Computed values

Within HSE, ordered MgHf0.5Ti0.5O3 (P4/mmm) is found to have a computed Eg of 2.08 eV.
Within r²SCAN, ordered TiNiGe0.25Si0.75 (Pm) (under 16 GPa) is found to have a computed Eg of 0.00 eV.
Ga2InBAs4 (Pm) was studied in HSE, where its computed Eg equals 0.44 eV.
Within GGA-PBEsol, ordered Hf0.75Zr0.25C (R-3m) is found to have a computed Eg of 0.00 eV.